When a surface Si atom (bonded to 3 N, and to N of the adsorbate; 0.4 Å above the adsorbate-free surface's top heavy atom; one of 2 alike) beside intact adsorbed Hf(NMe2)4 on adsorbate-free β-Si3N4(10-10) (coverage 0.76 × 10¹⁴ cm⁻²) is calculated with PBEsol ΔSCF on r2SCAN+rVV10 geometries (remark: its lab check passed, but had no case like this; at best metastable, as a reacted form is lower; a bond of the surface opens), the Si 2p3/2 core-level binding energy (CLBE, from the surface's pre-adsorption vacuum level, aligned to one measured peak) is 107.81 eV and the Si 2p3/2 core-level shift with respect to the substrate line is 0.54 eV.
We ran r2SCAN ΔSCF on r2SCAN+rVV10 geometries on a surface Si atom (bonded to Si and 4 Ti, and to Hf of the adsorbate; level with the adsorbate-free surface's top heavy atom; one of 2 alike) beside reacted HfCp(NMe2)3 (split into C6H18HfN3 (on Si and Ti) and C5H5 (on Ti)) on bare C54-TiSi2(001) (coverage 0.64 per nm²) (remark: its lab check passed, but had no case like this; the thin slab distorts; the surface is metastable, as it has a lower form; other products may be lower) and found that its Si 2p3/2 core-level binding energy (CLBE, Fermi-level reference, aligned to one measured peak) is 98.72 eV, its Si 2p3/2 core-level shift with respect to the substrate line is -0.26 eV, its ΔBE_initial(Si 2p3/2) vs. substrate peak is -0.18 eV and its final-state term of ΔEB(Si 2p3/2) relative to the substrate peak is -0.08 eV.